Formula; Symmetry; Case; Theory; Mean distance to the nearest neighbour [Å]; Distance between the film's outermost nuclei [Å]; Shortest distance between two atoms [Å]
ReGaSi; P4/nmm; (110) surface, 4.5 Å film; DFT (r2SCAN); 2.508; 2.429; 2.447